* polar orthorhombic (Pca21) HfO2 with La on 12.5% of the cation sites and Ta on 12.5% of the cation sites, stress-free, one quasi-random Hf24La4Ta4O64 cell: LDA (remark: not checked against measurements; the polar phase is strongly distorted) lattice parameter a 5.219 angstrom, lattice parameter b 5.051 angstrom, lattice constant c 5.064 angstrom
* anatase-phase TiO2 with 2 Al substituted for Ti and 1 O atom removed in a cell of 8 formula units, lowest arrangement found, (001) film at -2% biaxial strain, space group P1, the ideal anatase cell's axes a ≤ b: r2SCAN+rVV10 (remark: not checked against measurements; the anatase cell is partly reconstructed; functionals give different forms of the anatase cell) lattice parameter a 3.336 angstrom, b 3.550 angstrom, lattice parameter c 10.421 angstrom, volume per formula unit 29.47 Å3, maximum deviation of the cell angles from 90° 16.1 °
* random zinc-blende ZnSe0.75Te0.25 alloy: r²SCAN lattice parameter a 5.779 angstrom, mean Se-Zn bond length 2.469 angstrom, mean Te-Zn bond length 2.610 angstrom
* wurtzite ZnO doped with 33.3% Mg on the cation sites, (0001) film at +2% biaxial strain, one quasi-random Zn32Mg16O48 cell: LDA (remark: not checked against measurements) lattice parameter a 3.269 angstrom, lattice constant c 4.993 angstrom
* layered hexagonal GaN doped with 8.33 cat% Dy, held flat, stress-free, one quasi-random Ga44Dy4N48 cell: r²SCAN (remark: not checked against measurements) lattice parameter a 3.364 angstrom, lattice constant c 4.762 angstrom
* (111)-oriented SrTiO3/LaAlO3 perovskite superlattice, 1 and 1 cation planes in turn, stress-free, space group I-4, pseudocubic axes a ≤ b ≤ c: LDA (remark: not checked against measurements) lattice parameter a 3.786 angstrom, b 3.786 angstrom, lattice parameter c 3.821 angstrom, volume per formula unit 54.78 Å3, mean angle subtended at a shared anion by adjacent octahedral cations 170.3 °
* HfO2:Si (Pca2₁, Si on 6.25% of cation sites), (111) film at +1% biaxial strain, one quasi-random Hf30Si2O64 cell: r²SCAN (remark: not checked against measurements) lattice parameter a 5.331 angstrom, lattice parameter b 5.014 angstrom, lattice constant c 5.036 angstrom
* Be/O co-substituted zinc-blende AlN with cation-site Be and anion-site O fractions of 4.17% and 4.17% respectively, stress-free, one quasi-random Al46Be2N46O2 cell: r²SCAN (remark: not checked against measurements) lattice parameter a 4.357 angstrom
* Yb-doped polar orthorhombic HfO2 (Pca2₁) with Yb on 6.25% of cation sites and charge-compensating vacancies on 1.56% of O sites, stress-free, one quasi-random Hf30Yb2O63 cell: LDA (remark: not checked against measurements) lattice parameter a 5.190 angstrom, lattice parameter b 4.989 angstrom, lattice constant c 5.022 angstrom
* rutile TiO2 with 1 La for Ti and 1 Cl for O in 8 formula units, lowest arrangement found, stress-free, space group Imm2, the ideal rutile cell's axes a ≤ b: GGA-PBEsol (remark: not checked against measurements) lattice parameter a 4.904 angstrom, b 4.904 angstrom, lattice parameter c 3.038 angstrom, volume per formula unit 36.17 Å3, maximum deviation of the cell angles from 90° 8.1 °
* B3-type AlN with cation-site occupancies of 8.33% Zn and 8.33% Hf, stress-free, one quasi-random Al40Zn4Hf4N48 cell: LDA (remark: not checked against measurements) lattice parameter a 4.402 angstrom
* TiO2:Al (rutile, 2 Al_Ti + 1 V_O in 16 f.u.), lowest arrangement found, (110) film at -2% biaxial strain, space group Fmm2, the ideal rutile cell's axes a ≤ b: r2SCAN+rVV10 (remark: not checked against measurements; the rutile cell can't hold a distortion that may lower it; for one orientation of the dopants) lattice parameter a 4.560 angstrom, b 4.560 angstrom, lattice parameter c 2.882 angstrom, volume per formula unit 29.92 Å3, maximum deviation of the cell angles from 90° 3.1 °